DFT results

crystal & symmetry & method & magnetic moment [μB per atom] \\
\hline
Pb2ZnNi3O6 & P4/nmm & r2SCAN+U & 0.0 \\